First-principles data

GeH3F2NOS (No. 2), at 0.5 GPa; PET-MAD-S 1.6+D3(BJ) (machine-learned potential); V/N: 13 Å³/atom
AgMnSc2C (No. 123); r2SCAN meta-GGA (remark: not the ground state; doubtful); V/N: 16 Å³/atom